Calculated properties

formula & symmetry & case & method & remark & result \\
\hline
La5CuPb3 & P63/mcm & - & r2SCAN meta-GGA & - & enthalpy of formation -0.66 eV per atom \\
BaNiTeO6 & P312 & (0001) surface, atoms: as cut, against: GaAs & r2SCAN+U & from the mean of two faces 1.0 eV apart & semilocal ionisation potential IP = E$_{vac}$ − E$_{V}$ 8.96 eV; electron affinity E$_{ea}$ calculated with a semilocal XC functional 7.07 eV; E$_{CBM}$ − E$_{CBM}$(GaAs) at the semi-local DFT level -2.92 eV; E$_{v}$(GaAs) − E$_{v}$ at the semilocal DFT level 3.85 eV; barrier height min(Φ$_{e}$, Φ$_{h}$) from GaAs at the semi-local DFT level -2.92 eV \\
Ti$_{5}$Ta$_{2}$Nb$_{5}$ & C2/m, no. 12 & (11-2) surface plane & r2SCAN meta-GGA & - & E$_{surf}$ 2.23 J/m² \\
Co3In2O8 & C2/m & compare: mixture & RPBE against the same mixture relaxed again & - & E$_{RPBE}$(compound) − E$_{RPBE}$(competing-phase mixture) 0.0 meV atom⁻¹ \\
TiTa$_{8}$ & I4/mmm, no. 139 & (101) surface plane & DFT (PBEsol) & - & E$_{surf}$ 2.66 J/m² \\
TlBi$_{3}$O$_{4}$Cl$_{2}$ & Amm2, no. 38 & - & r2SCAN+rVV10 & - & magnetic moment per atom 0.00 μ_B/atom \\
ScAg2Sn & P4/mmm & (001) surface & r2SCAN meta-GGA & - & E$_{surf}$ 0.88 J/m² \\
GaGeO2 & R-3m & - & r2SCAN meta-GGA & - & magnetic moment per atom 0.00 μ_B/atom \\
aluminum arsenite & R-3, no. 148 & - & HSE06 hybrid DFT & - & enthalpy of formation -2.19 eV per atom \\
MnAl31O48 & P1 & - & r2SCAN meta-GGA & the magnetic order is undecided & maximum local moment m$_{max}$ 3.22 Bohr magnetons; saturation magnetic polarisation J$_{s}$ 0.07 T; ferromagnetic stabilization energy relative to the lowest competing magnetic order 0.0 meV per magnetic atom \\
spinel cadmium aluminate & - & - & r2SCAN meta-GGA & - & atomic volume 10.5 Å³ per atom \\
YScS$_{2}$ & R-3m, no. 166 & - & r2SCAN meta-GGA & - & atomic volume 19.4 Å³ per atom \\
Li$_{8}$CrO$_{6}$ & P6$_{3}$cm, no. 185 & neutral lithium vacancy, in the lithium-rich limit & r2SCAN meta-GGA & - & defect formation enthalpy ΔH$_{f}$ 2.84 eV \\
Ca$_{2}$Ni$_{7}$P$_{4}$ & Pmn2$_{1}$, no. 31 & - & r2SCAN meta-GGA & - & enthalpy of formation -0.79 eV per atom \\
Sr2AgO3 & Immm & neutral Sr vacancy, Sr-rich & r2SCAN meta-GGA & - & defect formation enthalpy ΔH$_{f}$ 5.86 eV \\
Ti$_{5}$Fe$_{3}$ & P4/mmm, no. 123 & (001) surface plane & RPBE & - & E$_{ads}$(H) from RPBE -0.69 eV; RPBE adsorption energy of CH$_{3}$ 0.16 eV; RPBE ΔΔE_ads (H − CH$_{3}$) -0.86 eV \\